TiMnH in P4/mmm, (1 1 0) face / r2SCAN / E_vac − E_F: 3.7 eV
Pd2GaAs in Pmn21 / r2SCAN / ρ: 9.16 g/cm3 / E_hull (compound itself excluded from the hull): 41 meV per atom / E_coh per atom: 3.97 eV/atom / Fermi-level density of states: 0.28 per eV per atom
Ni3Pd4Ga in Im-3m / PBEsol / ρ: 10.83 g/cm3 / E_hull (compound itself excluded from the hull): 97 meV per atom / Fermi-level density of states: 1.20 per eV per atom
ZrPd4Pt in Cmmm / r2SCAN / magnetic moment per atom: 0.0 μ_B/atom
Fe4AlGe2Si4 in P4/mmm, nonmagnetic calculation / r2SCAN / ρ: 5.98 g/cm3 / E_coh per atom: 4.55 eV/atom / Fermi-level density of states: 0.34 per eV per atom
Hf2Si3Bi2 in P2_1/m / r²SCAN+rVV10 / average volume per atom: 22 A^3/atom
CrTa18Nb4WS16 in Pm / r²SCAN+rVV10 / average volume per atom: 18 A^3/atom
Ta6Si in Cmmm / r2SCAN / magnetic moment per atom: 0.0 μ_B/atom